Calculated properties

compound, space group, case, method, remark, result
gaseous CaBr, -, name: calcium monobromide, CCSD(T)//ωB97X-D3(BJ), not checked against measurements, IE_v 6.06 eV; adiabatic ionisation energy 6.03 eV; VEA 1.28 eV; EA (adiabatic) 1.36 eV; VDE (anion) 1.36 eV
amorphous Al₂O₃ surface with OH at an areal density of 7.2 nm⁻², -, "surface Al atom (bonded to 4 O, and to C of the adsorbate; 1.4 Å below the adsorbate-free surface's top heavy atom) beside reacted C2H2 (turned into C2H3O (with OH from the slab, on Al)), coverage 0.90 per nm²", HSE06 ΔSCF on r2SCAN+rVV10 geometries, "one small patch, and a learned potential made the glass; the surface is metastable, as it has a lower form; other products may be lower", EB(Al 2p3/2) − EB(substrate Al 2p3/2) -0.08 eV
amorphous In-Ga-Zn-O (In:Ga:Zn = 3:1:2), -, "Zn atom (bonded to 4 O at 1.97 to 2.05 Å), defect-free, quenched sample 2", r²SCAN, such values missed their lab check; a learned potential made the glass, zinc-67 quadrupolar coupling C_Q 16.3 MHz; EFG asymmetry parameter η 0.86
bare monoclinic HfO2(-111), -, "reaction MoCl5 → MoCl4* + Cl* (dissociative adsorption), 1.31 nm² cell", r2SCAN+rVV10, not checked against measurements, "adsorption energy before reaction, E(adsorbed) − E(separated) -3.59 eV; reaction energy relative to the separated reactants -3.83 eV"
amorphous SiO2 with 4.1 F per nm², -, "(dimethylamino)trimethylsilane adsorbed, 1.45 nm² cell", ωB97M-V//r2SCAN+rVV10, not checked against measurements; one patch of a glass that a learned potential made; the slab has a lower form, "adsorption energy for molecular (undissociated) adsorption, negative if favourable -0.72 eV"
rutile tin dioxide, -, substitutional W impurity at the Sn site, r²SCAN, -, tungsten Bader net charge at a total defect charge of +2 3.22 e
3C-silicon carbide, No. 216, "substitutional As impurity at the Si site, with the pure elements as reservoirs", rev-vdW-DF2 with HSE06 band edges, not checked against measurements, defect formation energy at mid-gap 1.85 eV; favored charge state for the Fermi level at the gap center 1 e
the reaction Ta(CH3OH)(NH2)* → Ta(NH2)* + CH3OH* on N-terminated ε-TaN(10-11), -, -, harmonic transition-state theory on RPBE//rev-vdW-DF2, -, log10 of the forward rate constant in s⁻¹ at 200 °C 7.3; log10 of the forward rate constant in s⁻¹ at 300 °C 8.4; log10 of the forward rate constant in s⁻¹ at 400 °C 9.3; log10 of the backward rate constant in site⁻¹ s⁻¹ at 300 °C and unit coverages 8.5
"(100) face of silicon in the 2×1 reconstruction, with each dimer passivated by one NH₂ and one H and NH₂ confined to one side of the row", -, "etch step (*Si)2(*SiH)Si(NH2) + HF(g) + H2O(g) → (*Si)(*SiH)SiF(NH2) + *SiH + H2O(g) (HF breaking the Si-Si back bond, with H2O as the proton's relay), 1.18 nm² cell", r2SCAN+rVV10, "its k-points omit Γ, so the gap may be too wide", "vacuum-aligned HOMO level of the starting slab -4.53 eV; E_LUMO − E_vac of the slab before reaction -3.02 eV; highest occupied eigenvalue of the reacted slab, referenced to the vacuum level, with no gas-phase products present -4.59 eV"
"atomic Cl adsorbed on diamond(111), with one H on each top C atom", -, coverage 1.14 per nm², RPBE-D3//r2SCAN+rVV10, "not checked against measurements; the gap nearly closes, so it's sensitive to the cell and method", "electronic adsorption energy ΔE_ads, exothermic negative -1.33 eV; binding energy relative to ½ Cl₂ (negative = more stable than ½ Cl₂) -0.03 eV"
tetragonal (P42/nmc) HfO₂ doped with W on 12.5% of the cation sites and charge-compensating vacancies on 6.25% of the cation sites, -, "stress-free, one quasi-random Hf26W4O64 cell", r²SCAN, "not checked against measurements; the tetragonal cell is distorted, and is tetragonal only on average", average ion-clamped dielectric constant ε∞ 4.86
cubic dysprosia, -, "substitutional Sb impurity at the Dy site, on the 8a site with 6 O neighbours at a mean 2.28 Å", DD-RSH-CAM, -, highest stable defect charge state 2 e; lowest stable charge state -2 e
bare cobalt(0001), -, "reaction HfCl4 → HfCl3* + Cl* at a full inhibitor layer of butanethiol (bound by BuSH → C4H9S* + ½ H2; 6.1 per nm²), less one molecule per cell,, 1.47 nm² cell, gas at 10 Pa", transition-state theory on r2SCAN+rVV10, "not checked against measurements; from a constrained structure, not a true saddle; the top may be a constrained point on the way into the layer; with estimated vibrations", "Arrhenius activation energy of the surface reaction starting from the adsorbed state at 250 °C 0.90 eV; base-10 logarithm of the Arrhenius A factor for reaction from the adsorbed precursor state in s⁻¹ at 250 °C 12.1; log10 of the surface reaction rate constant relative to the adsorbed state, k in s⁻¹, T = 250 °C 3.4; log10 of the reverse rate constant in s⁻¹ at 250 °C 2.2; log10 of the forward turnover frequency in s⁻¹ at 250 °C, neglecting the reverse reaction -5.8"
CHNH₂ on Al/Co-terminated CoAl(110), -, -, rev-vdW-DF2, "this method missed its lab check; some starts fell apart, so it may be short-lived", "formation energy referenced to gas-phase CH₄, NH₃ and H₂ 0.87 eV"
the aqueous oxidation of the In-P bond of In(OH)2(H2O)-PH2 (a cluster model of InP) by HO2⁻, -, "3 further explicit waters, etchant at 1 mol/L, multistep oxidation", r2SCAN-D4/SMD//B3LYP-D4, this method missed its lab check; includes the metal's uptake of water; the metal may hold too few waters, "Gibbs energy of the third intermediate relative to the separated reactants (with the bond whole and a new group other than water on the metal after the oxidant has split, 25 °C) -325.3 kJ/mol; free energy of the In–P bond-breaking transition state TS4 relative to the isolated reactants at 25 °C -313.5 kJ/mol; relative Gibbs energy of the post-reaction complex (25 °C, separated reactants as zero) -337.1 kJ/mol"
reaction SiF₂Cl(g) + e⁻ → SiFCl⁺(g) + F⁻(g) + e⁻, -, -, CCSD(T)//ωB97X-D3(BJ), not checked against measurements, thermodynamic energy threshold E_thr at 0 K 11.36 eV
amorphous In-Ga-Zn oxide (In:Ga:Zn = 2:1:1), -, "Ga atom (bonded to 4 O; to 5 O without the defect; 2.25 Å from the defect) at an O vacancy (charge 0; the missing O was bonded to 2 Ga and 1 Zn; nearest metals Zn at 1.5 Å, Ga at 1.6 Å, Ga at 2.3 Å, Ga at 2.5 Å and Ga at 3.4 Å)", r²SCAN, not checked against measurements; a learned potential made the glass; with the core hole its sign may differ, "initial-state chemical shift of the Ga 1s binding energy from its mean in the defect-free film 0.51 eV; Ga 1s BE shift (initial state only, same atom, defective minus pristine) 0.29 eV"
tungsten disilicide (WSi₂), No. 139, "C11b structure, under a constant hydrostatic pressure of 4 GPa, in tension along [100], other stresses relaxed, stress and strain counted from the hydrostatic state", r²SCAN, -, lateral strain ε_lat parallel to [010] at 1% axial extension -0.2 %; lateral strain ε_lat parallel to [010] at 2.5% axial extension -0.6 %; lateral strain ε_lat parallel to [010] at 5% axial extension -1.2 %; lateral strain ε_lat parallel to [010] at 7.5% axial extension -1.8 %; lateral strain ε_lat parallel to [010] at 10% axial extension -2.4 %; lateral strain ε_lat parallel to [010] at 12.5% axial extension -3.0 %
B3 aluminum phosphide, -, N in an interstitial position, HSE06, -, "r_min(N–P), charge state q = +2 1.64 Å; r_min(N–P), charge state q = +1 1.61 Å; r_min(N–P), charge state q = 0 1.65 Å; r_min(N–P), charge state q = -1 1.71 Å"
"Ru(101̄0) surface carrying 4.4 adsorbed oxygen atoms per nm², with no termination before adsorption", -, "removal of one surface atom as RuO3(g), 0.92 nm² cell", r2SCAN+rVV10, not checked against measurements; an upper bound; r2SCAN+rVV10's magnetism here may be an artefact, "lowest removal energy found among the sites, with any ligands supplied by the surface 9.48 eV"
gas-phase reaction Zn(N(CH3)2)(C2H5) → ZnH(N(CH3)2) + C2H4, -, -, ωB97M-V//PBE0-D3(BJ), not checked against measurements, ΔH_298K of reaction 99.1 kJ/mol
the gas-phase ion-pair formation e⁻ + SnMe3(CH2Ph) → SnMe3⁺ + CH2Ph⁻ + e⁻, -, -, B2GP-PLYP-D3(BJ)//ωB97X-D3(BJ), not checked against measurements, thermodynamic energy threshold E_thr at 0 K 8.01 eV
CoGa₅Y, No. 123, r2SCAN structure, HSE06 + Boltzmann transport with a constant mean free path, not checked against measurements, "transverse ordinary magnetoresistance Δρ/ρ0 (three-axis mean, B × mean free path = 100 T·nm) 1.6 %; transverse ordinary magnetoresistance Δρ/ρ0 (three-axis mean, B × mean free path = 1000 T·nm) 43 %; orbital Δρ/ρ (B ∥ I, three-axis average, Bℓ = 100 T nm) 0.43 %; orbital Δρ/ρ (B ∥ I, three-axis average, Bℓ = 1000 T nm) 9.8 %"
polar orthorhombic (Pca21) HfO2 with Zr on 75% of the cation sites, -, "stress-free, one quasi-random Zr24Hf8O64 cell", r2SCAN+rVV10, -, unit-cell parameter a 5.260 Å; b 5.050 Å; c-axis lattice parameter 5.073 Å
amorphous HfF₄, -, "reaction Hf(OCH3)* + F* + CH3OH(g) → Hf(OCH3)2* + HF(g) at a top Hf atom (originally bonded to 6 F), 1.39 nm² cell", ωB97M-V//r2SCAN+rVV10, not checked against measurements; one site of one small amorphous model, reaction energy of the ligand uptake step 0.05 eV
the second transition state in the aqueous cleavage of the Si-O bond of Si(OH)3-OSiH3 (a cluster model of SiO2) by water (helped by H2SO4), -, "3 further explicit waters, etchant at 1 mol/L, its parts already together, associative path; at this point: H transfer", B3LYP-D4/C-PCM, -, r(Si–O_leaving) 1.918 Å; imaginary frequency magnitude 410 cm^-1
B₂NiTa, No. 62, "r2SCAN structure, axes b < a < c", HSE06 + Boltzmann transport with a constant relaxation time, the same calculation in r2SCAN missed its lab check on Hall coefficients for a constant mean free path; a component's sign depends on the scattering that is assumed; so anisotropic that a polycrystal's value can lie far from the mean, "ordinary RH at 295 K (H ∥ a, low-field limit, negative if electron-like) 3.56 ×10⁻¹⁰ m³/C; normal Hall coefficient at 295 K (low field along b, negative for n-type conduction) 9.00 ×10⁻¹⁰ m³/C; low-field ordinary RH (295 K, H ∥ c) 0.332 ×10⁻¹⁰ m³/C; ordinary ⟨RH⟩ (295 K, B → 0, orientation average) 4.30 ×10⁻¹⁰ m³/C"
clean Si-Co-Si trilayer-terminated CoSi₂(111), -, "surface Si atom (bonded to 3 Co and 3 Si, and to Cl of the adsorbate; level with the adsorbate-free surface's top heavy atom; one of 2 alike) beside reacted BCl3 (split into BCl2 (on Co and Si) and Cl (on Co and Si)), coverage 0.91 per nm²", r2SCAN+rVV10, other products may be lower, d_min(Si–Co) 2.24 Å; maximum bond distance r_max(Si–Co) 2.30 Å; shortest Si-Si bond distance 2.57 Å; length of the longest silicon–silicon bond 2.60 Å; r(Si_surf–Cl_ads) 2.43 Å
dissociation of gaseous WHCl₂⁺ into WHCl and Cl⁺, -, -, ωB97M-V//ωB97X-D3(BJ), not checked against measurements, fragmentation energy at 0 K 9.35 eV
amorphous In-Ga-Zn-O (In:Ga:Zn = 2:1:3), -, "H atom (neighbours Zn at 1.54 Å (which has 3 O), In at 2.20 Å (5 O); nearest O at 2.34 and 2.42 Å) at an O vacancy holding one H (charge -1; as H on metal; the missing O was bonded to 1 In, 2 Ga and 1 Zn; nearest metals Ga at 1.3 Å, In at 1.7 Å, Zn at 2.7 Å, Ga at 3.1 Å and Zn at 3.3 Å)", r²SCAN, "such values missed their lab check, which had only other elements; a learned potential made the glass; metals trap two of the electrons, and in HSE06 such forms are almost never as stable as charge +1", C_Q (e²qQ/h) of ²H 0.068 MHz; EFG asymmetry parameter η 0.23
W(CO)₄* dissociation into W(CO)₃* and CO* on W(110), -, -, rev-vdW-DF2, "the barrier may be far too high, as the path may not begin at the reactant's lowest pose", "dTS(W-C), breaking bond 2.98 Å; magnitude of the TS imaginary frequency with the slab atoms held fixed 24 cm^-1; total net Bader charge of the adsorbed species in the TS geometry -3.28 e; ZPE difference between transition state and initial state -0.02 eV"
β-Si3N4(0001) with 6.0 OH and 6.0 NH per nm², -, "reaction O-H* + Ru(tmm)(CO)3 → O-Ru(CO)3(tmm·H)* (Ru(tmm)(CO)3 = tricarbonyl(trimethylenemethane)ruthenium) at a full inhibitor layer of (dimethylamino)trimethylsilane (bound by SiMe3(NMe2) + H* → SiC3H9* + C2H7N; 2.0 per nm²), less one molecule per cell,, 1.50 nm² cell, gas at 10 Pa", transition-state theory on ωB97M-V//r2SCAN+rVV10, "not checked against measurements; the product can fall back, so it assumes a further step that takes 1 s; the slab has a lower form; with estimated vibrations", "log₁₀ of the net reaction rate per surface site (s⁻¹) at 150 °C, side reactions ignored -9.7; log₁₀ of the net reaction rate per surface site (s⁻¹) at 250 °C, side reactions ignored -8.7; log₁₀ of the net reaction rate per surface site (s⁻¹) at 350 °C, side reactions ignored -9.5"